DFT results

Calculations on Nb incorporated on the Hf sublattice in Cr3Hf2Si [P63/mmc, No. 194] (substituted fraction x = 1/12) with SOGGA yield a density of states N(E) averaged over approximately E_F ± 0.4 eV of 0.886 states/eV per atom. Calculations on NbSe3 [P21/m, No. 11] with rev-vdW-DF2 yield a density of states N(E) averaged over approximately E_F ± 0.4 eV of 0.353 states/eV per atom. Calculations on CMgTi2 [R3m, No. 160] with PET-OMAD-S (machine-learned potential) yield an atomic volume of 15.0 Å^3/atom. Calculations on PtZn2Zr(110) surface [F-43m, No. 216] (4.5 Å thick film) with PBEsol yield a calculated bandgap energy of 0.00 eV. With GW (G0W0 from r2SCAN), we obtain for K3TaNb2O9 [Pm] a calculated widest band gap in the vicinity of the Fermi level of 3.631 eV and a calculated energy separation between the highest filled and lowest empty states of 3.631 eV. With OFR2, we obtain for the (100) surface of Sr2In2Al [C2/m] (10.4 Å film) a calculated bandgap energy of 0.00 eV. Calculations on P incorporated on the C sublattice (site 3 of 3) in Al2C2Ti3V [P-3m1, No. 164] (8.33% P-doped) with HISS yield a density of states N(E) averaged over approximately E_F ± 0.4 eV of 0.307 states/eV per atom. With HSEsol, we obtain for the (110) surface of ScPt2Zn [P4/mmm] (9.3 Å film) (remark: doubtful: it includes the strain energy of another functional's geometry) a surface formation energy of 1.37 J/m^2.